| Compound | Symmetry | System | Functional | Remark | ΔHf [eV per atom] |
|---|---|---|---|---|---|
| ZnTiPt2 | Fm-3m | - | PBEsol | - | -0.75 |
| TiMoCr2C2 | P4mm | - | SevenNet-0 (machine-learned potential) | - | -0.39 |
| germanium telluride | - | 2D slab | SevenNet-l3i5 (machine-learned potential) | doubtful: it relaxed to a cell whose proportions differ from the given one's by over 8% | -0.02 |
| Ge4SOSeTe | Pm | - | rVV10 | - | -0.42 |